- WPd6In (space group P4/mmm): LDA density of states within about 0.4 eV of the Fermi level 0.664 states/eV per atom
- dithallium carbonate (Tl2CO3) (space group C2/m), (001) facet, 12.8 Å thin film: HSE06 electron affinity 2.2 eV
- MgSc3Zn (space group Cmcm): r²SCAN energy of formation -0.1 eV per atom
- M'-type yttrium orthotantalate, Ag_Ta, on 1 of 4 sublattice sites: HSE06 lattice constant a 5.092 Å, lattice constant b 5.499 Å, lattice constant c 5.326 Å, mean distance from the doped site to its 6 nearest neighbours 1.999 Å, change in volume per atom 0.613 %
- BaAl2Te4(101) surface (space group P4/nbm), 10.5 Å thin film: PBEsol (remark: doubtful: the cells may differ in a second way, such as a distortion that only some of them made, so their differences needn't come from the stated change) ionization potential 5.2 eV
- titanium trialuminide (TiAl3) (space group I4/mmm), Zr_Ti (site 1 of 2), with 25% zirconium: HSE06 density of states within about 0.4 eV of the Fermi level 0.269 states/eV per atom
- Zr2VS4Te2 (space group Cm), neutral V-on-Zr antisite (4-fold site), 27-atom cell: HSE06+D3(BJ) density of states within about 0.4 eV of the Fermi level 0.200 states/eV per atom, spin polarisation near the Fermi level 27.22 %, net spin moment of the cell 6.017 μB, largest spin moment on one atom 1.733 μB
- Ti4GaSn (space group P-6m2), Ge_Ga, on 1 of 6 sublattice sites: r2SCAN+SOC density of states within about 0.4 eV of the Fermi level 0.848 states/eV per atom
- TiRhPtAu(100) surface (space group I-4m2), 7.9 Å thin film: r2SCAN+SOC density of states within about 0.2 eV of the Fermi level 0.666 states/eV per atom
- PdPtGe(100) surface (space group P4/nmm), 3.8 Å thin film: MS-B86bl (remark: doubtful: it includes the strain energy of another functional's geometry) surface energy 1.3 J/m²
- Ti2Cr2CN3(11-20) surface (space group R-3m), 7.4 Å thin film: LDA net moment 0.0 μB per atom
- inverse spinel magnesium indate (space group Imma), Ag_Mg, on 1 of 4 sublattice sites: r2SCAN+D4 net spin moment of the cell 1 μB, largest spin moment on one atom 0.452 μB